Calculated properties

Compound & Space group & System & Theory & Remark & Result \\
\hline
bare Ru(0001) versus amorphous HfO2 with 6.7 OH per nm² & - & initial uptake of tetrakis(dimethylamido)hafnium after the inhibitor trimethylamine (100 Pa; a full layer wherever it stays), precursor at 10 Pa & transition-state theory on r2SCAN+rVV10 (no better than guessing on published processes) & this method missed its lab check on sticking probabilities; first steps on ideal surfaces, not a film's selectivity; one patch of a glass that a learned potential made; this approach missed its lab check on selectivity; uptake on Ru(0001) may be too high & decadic logarithm of the uptake rate ratio r(Ru(0001))/r(HfO2) at 150 °C -15.0; decadic logarithm of the uptake rate ratio r(Ru(0001))/r(HfO2) at 250 °C -14.1; decadic logarithm of the uptake rate ratio r(Ru(0001))/r(HfO2) at 350 °C -13.5 \\
silicon-rich amorphous SiN:H network in which H makes up 13% of the atoms (Si52N56H16 cell) & - & one H2O molecule, at one cell's lowest site, centred 2.13 Å from the nearest atom of the undisturbed glass, closest contact H to H 1.71 Å & r2SCAN+rVV10 & not checked against measurements; the glass is a bond-switching model; for the intact gas, which may also react with the glass & insertion energy (from the gas phase, negative when bound) -0.73 eV; zero-point energy correction to the solution energy 0.08 eV \\
OH-terminated amorphous HfO2 (6.7 OH nm⁻²) & - & bis(cyclopentadienyl)dimethylhafnium adsorbed on a full inhibitor layer of aniline (bound by aniline + OH* → C6H6N* + H2O; 4.2 per nm²), 1.19 nm² cell & transition-state theory on rev-vdW-DF2//r2SCAN+rVV10 & not checked against measurements; one patch of a glass that a learned potential made; with estimated vibrations & log10 of the rate coefficient for molecular desorption in s⁻¹ at 150 °C 12.3 \\
a-In–Ga–Zn–O with cation ratio In:Ga:Zn = 3:1:2 & - & O atom (bonded to 3 In and 1 Zn; 3.56 Å from the defect) at an O vacancy (charge +2; the missing O was bonded to 3 In and 1 Zn; nearest metals Zn at 1.9 Å, In at 1.9 Å, In at 2.6 Å, In at 2.9 Å and In at 3.0 Å) & LAK on r2SCAN geometries & such values missed their lab check; a learned potential made the glass; the sign means little, as η is near 1 & nuclear quadrupole coupling constant C_Q of ¹⁷O -2.07 MHz \\
InGaZnO4 in a low-density amorphous state at 5.24 g/cm³ & - & O atom (bonded to 1 Ga and 2 Zn; 3.16 Å from the defect) at interstitial H (charge -1; as a hydroxyl; nearest metals Zn at 2.3 Å, Zn at 2.6 Å, In at 2.9 Å, In at 3.0 Å and In at 3.3 Å) & HSE06 on r2SCAN geometries & such values missed their lab check; a learned potential made the glass; metals trap two of the electrons, and in HSE06 such forms are almost never as stable as charge +1 & nuclear quadrupole coupling constant C_Q of ¹⁷O 4.27 MHz \\
H interstitial in amorphous In-Ga-Zn-O (In:Ga:Zn = 1:1:2) & - & 162-atom sample no. 4, Fermi level at the conduction band minimum, against ½H2 & HISS & a learned potential made the glass; not checked against measurements & min. E_f over sites (charge state +1) -0.95 eV; formation energy at the most stable site in charge state -1 (hydride only at charge -1) 0.13 eV \\
hydrogenated amorphous silicon carbonitride (SiCN:H) with 39% H (modelled as Si36N22C28H54) & - & reaction Si-CH3 + H2 → Si-H + CH4 of one molecule with one Si-CH3 bond, at one 1.88 Å bond picked as typical, with the attacked Si bonded to 4 C, and the leaving C to 3 H and 1 Si at angles of 107°, 113° and 115° to the bond & transition-state theory on r2SCAN+rVV10 & not checked against measurements; the glass is a bond-switching model; other bonds change too; no tunnelling or back reaction & lg A at 25 °C (prefactor A in s⁻¹, incl. ZPVE contribution) 9.3; decadic logarithm of the rate coefficient in s⁻¹ for a molecule in the site neighbouring the bond at 400 °C -13.4; reaction rate per bond at 400 °C in equilibrium with a gas reservoir at 1 bar (log10 of the value in s⁻¹) -15.6; lg A at 400 °C (prefactor A in s⁻¹, incl. ZPVE contribution) 9.3; decadic logarithm of the rate coefficient in s⁻¹ for a molecule in the site neighbouring the bond at 900 °C -3.9; reaction rate per bond at 900 °C in equilibrium with a gas reservoir at 1 bar (log10 of the value in s⁻¹) -6.0 \\
elemental ruthenium & P63/mmc & solute Cu on the (0001) surface, unreconstructed, with the B step (close-packed, with a triangular microfacet), on the vicinal (01-19) surface with terraces 10.5 Å wide on average, between A and B steps in turn, one Cu per 8.1 Å of step, with Cu in place of a top-layer Ru atom at the step's foot & DFT (PBEsol) & converged only to about 0.04 eV & ΔΦ relative to the clean surface -0.02 eV \\
the reaction AlO* → Al* + O* on W(110) & - & - & RPBE//rev-vdW-DF2 & - & forward activation barrier from the adsorbed reactant 0.06 eV \\
a free-standing (110) film of 6 cation layers cut from polar orthorhombic (Pca21) Hf0.5Zr0.5O2 & - & polar axis c, Hf and Zr in alternate planes, bare & r2SCAN+rVV10 & not checked against measurements & mean cation–anion bond length in cation layer 1 (numbered from the surface, average of the two faces) 2.068 Å; mean cation–anion bond length in cation layer 2 (numbered from the surface, average of the two faces) 2.131 Å; mean cation–anion bond length in cation layer 3 (numbered from the surface, average of the two faces) 2.136 Å \\
flat, adsorbate-free fcc Ir(332) surface & - & primitive surface cell & PBEsol + Boltzmann transport & the same calculation in r2SCAN missed its lab check & non-specularity 1 − p of electron scattering (0 if specular) 0.789; surface-scattering contribution to the resistivity–thickness product per surface, thick-film limit, averaged over current directions 4.83 μΩ cm nm; thickness-normalised excess resistivity Δρ·d for one surface of a thick film, current in the [1-10] direction 3.65 μΩ cm nm; thickness-normalised excess resistivity Δρ·d for one surface of a thick film, current in the [11-3] direction 6.02 μΩ cm nm; fraction of drift momentum lost in electron scattering, 1 - p, before relaxation (0 if specular) 0.764; (ρ − ρ_bulk)·d per surface of a thick film in the fully diffuse limit 6.12 μΩ cm nm \\
neutral Ar atom interacting with a neutral Fe atom in vacuum & - & lowest electronic state found, head-on collision, by centre-of-mass energy & scalar-relativistic Hartree-Fock & not checked against measurements & minimum interatomic separation R_min in a collision at 1000 eV 0.4844 Å; minimum interatomic separation R_min in a collision at 3000 eV 0.3245 Å \\